DFT results

| Formula | System | Method | Remark | Energy of the heaped or upright form less the flat-lying form [eV] |
|---|---|---|---|---|
| In_4 on β-Si3N4(10-10) (4.5 NH2 nm⁻² and 4.5 NH nm⁻²) | adsorption only, no surface reaction | HSE06+D3(BJ)//r2SCAN+rVV10 | the same calculation in r2SCAN+rVV10 missed its lab check; may include a change of the surface itself | 0.67 |
| a 2-atom Pd cluster on α-cristobalite SiO2(101) with 4.9 F per nm² | unreacted with the surface | PBEsol | the same calculation in r2SCAN+rVV10 missed its lab check | 0.67 |